{"compound": "TiN(111), with a full layer of F in the places of the next N versus methylated amorphous SiO2 (a model of SiOCH), with 2.8 Si-CH3 and 1.4 OH per nm²", "system": "initial uptake of tricarbonyl(2,3-dimethylbutadiene)ruthenium with no inhibitor, partial pressure of the precursor: 10 Pa", "method": "transition-state theory on rev-vdW-DF2//r2SCAN+rVV10 (no better than guessing on published processes)", "remark": "this method missed its lab check on sticking probabilities; first steps on ideal surfaces, not a film's selectivity; one patch of a glass that a learned potential made; the slab may have a lower form; this approach missed its lab check on selectivity; uptake on F-covered TiN may be too high; uptake on SiOCH may be too low", "log10 of the uptake rate on F-covered TiN over that on SiOCH (150 °C)": -6.2}